At the DFT (r2SCAN) level, Sc5Hf2Zr4 (C2/m, No. 12) shows a volume per atom of 23.4 Å³/atom.